Calculated properties

- elementary step TiBr₃* → TiBr₂* + Br* over the silicon-terminated (021) facet of C49-phase TiSi₂ (axis convention a < c < b): optB88-vdW//rev-vdW-DF2 (remark: the same calculation in rev-vdW-DF2 missed its lab check; the surface itself rearranges) energy barrier for the surface reaction from the adsorbed initial state 0.59 eV
- LuAlSi (space group Cmcm), r2SCAN structure, axes a < c < b: r2SCAN + SOC + Boltzmann transport with a constant mean free path (remark: the same calculation in r2SCAN missed its lab check; the mean Hall coefficient's sign depends on the scattering that is assumed; so anisotropic that a polycrystal's value can lie far from the mean) low-field ordinary Hall constant at 295 K for a field applied along the a direction (positive if hole-like) -0.114 ×10⁻¹⁰ m³/C, ordinary R_H at 295 K (H ∥ b, low-field limit, negative if electron-like) -0.667 ×10⁻¹⁰ m³/C, ordinary weak-field Hall coefficient at 295 K with the field along the c axis (negative for electron-like carriers) 5.35 ×10⁻¹⁰ m³/C, ordinary R_H at 295 K (low-field limit, directional average, negative if electron-like) 1.52 ×10⁻¹⁰ m³/C
- amorphous In-Ga-Zn oxide (In:Ga:Zn = 2:1:1), H atom (of a hydroxyl; nearest O at 0.969 and 2.46 Å; its O has Zn at 1.99 Å (which has 4 O), In at 2.23 Å (6 O), In at 2.35 Å (7 O)) at interstitial H (charge -1; as a hydroxyl; nearest metals Zn at 2.3 Å, In at 2.6 Å, In at 2.7 Å, In at 3.0 Å and In at 3.0 Å): HSE06 on r2SCAN geometries (remark: such values missed their lab check, which had only other elements; a learned potential made the glass; it may ionize in a larger cell; metals trap two of the electrons, and in HSE06 such forms are almost never as stable as charge +1) ²H C_Q 0.294 MHz, electric-field-gradient (EFG) asymmetry η 0.04
- elementary step Si(CH₃)₂* + * → SiCH₃* + CH₃* on Mo(110): RPBE//rev-vdW-DF2 (remark: not checked against measurements) ΔE_rxn (species adsorbed separately) -0.81 eV